Calculated properties

formula  space group  method  result  observed
Ba2ZnTeO6  R-3m  r²SCAN+rVV10 with independent particles and HSE06's gap, at long wavelengths  Δn(ω→0) in the IPA 0.004; independent-particle refractive index in the long-wavelength limit 1.94  -
SrLaMoTcO6  P21  r²SCAN+U with independent particles and r²SCAN+U's gap, at long wavelengths  Δn(ω→0) in the IPA 0.328; independent-particle refractive index in the long-wavelength limit 2.63  -
LiVS₂  #12  r²SCAN+rVV10 with independent particles and HSE06's gap, at long wavelengths  Δn(ω→0) in the IPA 0.588; independent-particle refractive index in the long-wavelength limit 2.95  -
Ga₆Se₅S₄  #59  r²SCAN with independent particles and HSE06's gap, at long wavelengths  Δn(ω→0) in the IPA 0.098; independent-particle refractive index in the long-wavelength limit 2.43  -
AgUS₃  #12  r²SCAN with independent particles and HSE06's gap, at long wavelengths  Δn(ω→0) in the IPA 0.694; independent-particle refractive index in the long-wavelength limit 2.91  -
K₂CuHgSiAs₃  #6  r²SCAN with independent particles and HSE06's gap, at long wavelengths  Δn(ω→0) in the IPA 1.716; independent-particle refractive index in the long-wavelength limit 3.20  -
Ti3O4  C2/m  r²SCAN+U with independent particles and r²SCAN+U's gap, at long wavelengths  Δn(ω→0) in the IPA 0.946; independent-particle refractive index in the long-wavelength limit 3.16  -
K4BaU3O12  Fmm2  r²SCAN+rVV10 with independent particles and HSE06's gap, at long wavelengths  Δn(ω→0) in the IPA 0.027; independent-particle refractive index in the long-wavelength limit 1.86  -
Ga2SnSe3  R3m  r²SCAN+rVV10 with independent particles and HSE06's gap, at long wavelengths  Δn(ω→0) in the IPA 0.090; independent-particle refractive index in the long-wavelength limit 2.77  -
CdSc₂O₄  #62  an independent-particle absorption spectrum (r²SCAN, shifted to HSE06's gap)  Δn(ω→0) in the IPA 0.106; variation of the optical absorption onset with polarisation 0.33 eV; independent-particle refractive index in the long-wavelength limit 2.07; ε∞ (IPA) 4.30; refractive-index anisotropy Δn at 589 nm (when below the direct energy gap) 0.113; n at 589 nm (for ħω < direct Eg) 2.12  -
Ge₂Se₃  #63  r²SCAN with independent particles and HSE06's gap, at long wavelengths  Δn(ω→0) in the IPA 0.118; independent-particle refractive index in the long-wavelength limit 2.66  -
InS  #194  r²SCAN+rVV10 with independent particles and HSE06's gap, at long wavelengths  Δn(ω→0) in the IPA 0.128; independent-particle refractive index in the long-wavelength limit 2.55  -
Tl₄BaSe₇  #31  an independent-particle absorption spectrum (r²SCAN+rVV10, shifted to HSE06's gap)  Δn(ω→0) in the IPA 0.693; variation of the optical absorption onset with polarisation 0.44 eV; independent-particle refractive index in the long-wavelength limit 3.22; ε∞ (IPA) 10.36; theoretical maximum solar cell efficiency for a film 50 nm thick 18.6 %; calculated absorption onset offset E_onset − Eg 0.16 eV  -
Mg₆WO₈  #65  r²SCAN with independent particles and G0W0's gap, at long wavelengths  Δn(ω→0) in the IPA 0.305; independent-particle refractive index in the long-wavelength limit 1.89  -
YCuO₃  #62  r²SCAN+U with independent particles and r²SCAN+U's gap, at long wavelengths  Δn(ω→0) in the IPA 0.492; independent-particle refractive index in the long-wavelength limit 3.04  -
LaZnPO  #129  r²SCAN with independent particles and HSE06's gap, at long wavelengths  Δn(ω→0) in the IPA 0.185; independent-particle refractive index in the long-wavelength limit 2.83  -
Zn2Ge3Te5  R3m  r²SCAN with independent particles and HSE06's gap, at long wavelengths  Δn(ω→0) in the IPA 0.500; independent-particle refractive index in the long-wavelength limit 4.36  -
Tl₄MgNb₂O₈  #162  r²SCAN with independent particles and HSE06's gap, at long wavelengths  Δn(ω→0) in the IPA 0.006; independent-particle refractive index in the long-wavelength limit 2.08  -
CuO  #142  r²SCAN+U with independent particles and r²SCAN+U's gap, at long wavelengths  Δn(ω→0) in the IPA 0.456; independent-particle refractive index in the long-wavelength limit 2.86  CuO (C2/c): refractive index = 2.63 (at 589 nm, 298 K); CuO (tenorite, C2/c): size of the birefringence = 0.54 (single crystal)
rocksalt CsH  -  r²SCAN with independent particles and HSE06's gap, at long wavelengths  Δn(ω→0) in the IPA 0.000; independent-particle refractive index in the long-wavelength limit 1.68  refractive index = 1.28 (at 589 nm)
Ba₂AuO₃  #12  r²SCAN with independent particles and HSE06's gap, at long wavelengths  Δn(ω→0) in the IPA 0.430; independent-particle refractive index in the long-wavelength limit 2.29  -
ZnSn₃O₄  #225  r²SCAN with independent particles and HSE06's gap, at long wavelengths  Δn(ω→0) in the IPA 0.000; independent-particle refractive index in the long-wavelength limit 2.53  -
Na₃Cu₃SeS₂  #63  r²SCAN+rVV10 with independent particles and HSE06's gap, at long wavelengths  Δn(ω→0) in the IPA 0.469; independent-particle refractive index in the long-wavelength limit 2.45  -
InTeBr  #156  r²SCAN+rVV10 with independent particles and HSE06's gap, at long wavelengths  Δn(ω→0) in the IPA 0.105; independent-particle refractive index in the long-wavelength limit 2.41  -
CsAu  #225  r²SCAN with independent particles and HSE06's gap, at long wavelengths  Δn(ω→0) in the IPA 0.000; independent-particle refractive index in the long-wavelength limit 2.09  -
Ga8Ge2As8H9Cl8F  P3m1  r²SCAN with independent particles and HSE06's gap, at long wavelengths  Δn(ω→0) in the IPA 0.459; independent-particle refractive index in the long-wavelength limit 2.33  -
CuH  F-43m  an independent-particle absorption spectrum (r²SCAN, shifted to HSE06's gap)  Δn(ω→0) in the IPA 0.000; variation of the optical absorption onset with polarisation 0.00 eV; independent-particle refractive index in the long-wavelength limit 3.16; ε∞ (IPA) 10.00; calculated absorption onset offset E_onset − Eg 1.86 eV  -
BaCuScTeSe₂  #63  r²SCAN+rVV10 with independent particles and HSE06's gap, at long wavelengths  Δn(ω→0) in the IPA 0.244; independent-particle refractive index in the long-wavelength limit 2.80  -
gamma′-GaSe  -  r²SCAN with independent particles and HSE06's gap, at long wavelengths  Δn(ω→0) in the IPA 0.002; independent-particle refractive index in the long-wavelength limit 2.70  GaSe (phase not stated): size of the birefringence = 0.376 (at 10600 nm), refractive index = 2.75 (single crystal, at 1547 nm)
Hg₂MoO₄  #7  r²SCAN with independent particles and HSE06's gap, at long wavelengths  Δn(ω→0) in the IPA 0.441; independent-particle refractive index in the long-wavelength limit 2.37  -
SiTeSe  C2/m  r²SCAN+rVV10 with independent particles and HSE06's gap, at long wavelengths  Δn(ω→0) in the IPA 0.493; independent-particle refractive index in the long-wavelength limit 2.54  -
Li₂ZnIn₄Se₄S₂  #164  r²SCAN with independent particles and HSE06's gap, at long wavelengths  Δn(ω→0) in the IPA 0.100; independent-particle refractive index in the long-wavelength limit 2.57  -